Simulation summary

compound, symmetry, functional, result
AsK2, "R-3m, no. 166", r2SCAN+rVV10 shifted to the HSE06 gap, n(E ⊥ c) at 589 nm 2.22; refractive index along the c axis at 589 nm 3.36
Cl9Fe2Tl3, "P-3m1, no. 164", r2SCAN+U+rVV10 shifted to the HSE06 gap, n(E ⊥ c) at 589 nm 2.31; refractive index along the c axis at 589 nm 2.28
CsMgScS3, Cmcm, r2SCAN+rVV10 shifted to the HSE06 gap, refractive index at 589 nm for light polarized along a 2.32; RI at 589 nm (along b) 2.18; refractive index along the c axis at 589 nm 2.27
AgS2Tm, "I41md, no. 109", r2SCAN shifted to the HSE06 gap, n(E ⊥ c) at 589 nm 2.76; refractive index along the c axis at 589 nm 2.64
Ag(NH3)2F·2NH3, "Pnna, no. 52", r2SCAN+rVV10 shifted to the HSE06 gap, refractive index at 589 nm for light polarized along a 1.67; RI at 589 nm (along b) 1.60; refractive index along the c axis at 589 nm 1.61
Al2HgSeTe3, "P1, no. 1", r2SCAN+rVV10 shifted to the HSE06 gap, refractive index for 589 nm light polarised at an angle of 49° to the a-axis 3.13; refractive index at 589 nm at 18° to the c axis 3.15; refractive index for 589 nm light polarised at an angle of 45° to the a-axis 3.42
Rb2CoNp3O12, R-3m, r2SCAN shifted to the HSE06 gap, n(E ⊥ c) at 589 nm 2.21; refractive index along the c axis at 589 nm 2.28
CrF2K5O4, "Amm2, no. 38", r2SCAN+U shifted to the HSE06 gap, refractive index at 589 nm for light polarized along a 1.62; RI at 589 nm (along b) 1.61; refractive index along the c axis at 589 nm 1.60
Br4Cl2Zr3, "P3m1, no. 156", r2SCAN+rVV10 shifted to the HSE06 gap, n(E ⊥ c) at 589 nm 5.19; refractive index along the c axis at 589 nm 2.52
BeNa2Se2, "Ibam, no. 72", r2SCAN shifted to the HSE06 gap, refractive index at 589 nm for light polarized along a 2.18; RI at 589 nm (along b) 2.17; refractive index along the c axis at 589 nm 2.25
CdH5K3, "I4/mcm, no. 140", r2SCAN shifted to the HSE06 gap, n(E ⊥ c) at 589 nm 1.73; refractive index along the c axis at 589 nm 1.76
C7H5Cl2NS, "P21/c, no. 14", r2SCAN+rVV10 shifted to the HSE06 gap, refractive index for 589 nm light polarised at an angle of 25° to the a-axis 1.64; refractive index at 589 nm at 51° to the c axis 1.98; RI at 589 nm (along b) 2.16
Ca2Na3NpSe6, "C2/m, no. 12", r2SCAN+rVV10 shifted to the HSE06 gap, refractive index for 589 nm light polarised at an angle of 33° to the a-axis 2.67; refractive index at 589 nm at 13° to the c axis 2.67; RI at 589 nm (along b) 3.07
C6H7NO3S, "Pca21, no. 29", r2SCAN+rVV10 shifted to the HSE06 gap, refractive index at 589 nm for light polarized along a 1.62; RI at 589 nm (along b) 1.70; refractive index along the c axis at 589 nm 1.81
MnMo2S2Se4, "Cc, no. 9", r2SCAN+rVV10 shifted to the HSE06 gap, refractive index at 589 nm normal to the bc plane 3.28; refractive index along the c axis at 589 nm 4.70; RI at 589 nm (along b) 4.85
AgO3Te, "P21/m, no. 11", r2SCAN shifted to the HSE06 gap, refractive index along the c axis at 589 nm 2.19; RI at 589 nm (along b) 2.28; refractive index at 589 nm normal to the bc plane 2.29
Ca4Fe9O17, "P1, no. 1", r2SCAN+U shifted to the HSE06 gap, refractive index for 589 nm light polarised at an angle of 6° to the a-axis 2.18; refractive index n for 589 nm light polarised almost normal to the a–b plane 2.26; refractive index for 589 nm light polarised at an angle of 29° to the b-axis 2.45
AsLaS, "Pnma, no. 62", r2SCAN shifted to the HSE06 gap, refractive index at 589 nm for light polarized along a 4.44; RI at 589 nm (along b) 5.11; refractive index along the c axis at 589 nm 2.93
IrLi4O6Ru, "C2, no. 5", r2SCAN shifted to the HSE06 gap, RI at 589 nm (along b) 0.37; refractive index at 589 nm for light polarized along a 0.36; index of refraction at 589 nm for light polarized perpendicular to the ab-plane 2.01
ClCsF3Sb, "I-42m, no. 121", r2SCAN shifted to the HSE06 gap, n(E ⊥ c) at 589 nm 1.79; refractive index along the c axis at 589 nm 1.61
Fr2Se2, "Immm, no. 71", r2SCAN+rVV10 shifted to the HSE06 gap, refractive index at 589 nm for light polarized along a 1.88; RI at 589 nm (along b) 2.11; refractive index along the c axis at 589 nm 1.90
NSbSe, "P21/c, no. 14", r2SCAN+rVV10 shifted to the HSE06 gap, refractive index at 589 nm nearly normal to the bc plane 2.36; RI at 589 nm (along b) 3.24; refractive index at 589 nm at 3° to the c axis 3.28
Ca2Co3O8, P63mc, r2SCAN+U shifted to the HSE06 gap, n(E ⊥ c) at 589 nm 3.17; refractive index along the c axis at 589 nm 2.56
BiSb3Te6, Cm, r2SCAN+rVV10 shifted to the HSE06 gap, RI at 589 nm (along b) 5.41; index of refraction at 589 nm for light polarized perpendicular to the ab-plane 5.56; refractive index at 589 nm for light polarized along a 7.57
ClLa4O8P, "Pmn21, no. 31", r2SCAN shifted to the HSE06 gap, refractive index at 589 nm for light polarized along a 1.88; RI at 589 nm (along b) 1.92; refractive index along the c axis at 589 nm 1.92
La3Ga5SnO14, P321, r2SCAN shifted to the HSE06 gap, n(E ⊥ c) at 589 nm 1.91; refractive index along the c axis at 589 nm 1.92
Ba2HfO6Ti, "P4mm, no. 99", r2SCAN shifted to the HSE06 gap, n(E ⊥ c) at 589 nm 2.16; refractive index along the c axis at 589 nm 2.13
Ga2I6Sr, "R3, no. 146", r2SCAN+rVV10 shifted to the HSE06 gap, n(E ⊥ c) at 589 nm 2.18; refractive index along the c axis at 589 nm 2.15
Cl2MnO3W, "Cmcm, no. 63", r2SCAN+U shifted to the HSE06 gap, refractive index at 589 nm for light polarized along a 2.05; RI at 589 nm (along b) 2.00; refractive index along the c axis at 589 nm 2.13
cerium(IV) silicate, "I41/amd, no. 141", r2SCAN shifted to the HSE06 gap, n(E ⊥ c) at 589 nm 2.20; refractive index along the c axis at 589 nm 2.25
CrGeO6W, "P42nm, no. 102", r2SCAN+U shifted to the HSE06 gap, n(E ⊥ c) at 589 nm 2.57; refractive index along the c axis at 589 nm 2.67
FeZr6Cl14, Cmce, r2SCAN+rVV10 shifted to the HSE06 gap, refractive index at 589 nm for light polarized along a 2.59; RI at 589 nm (along b) 2.52; refractive index along the c axis at 589 nm 2.57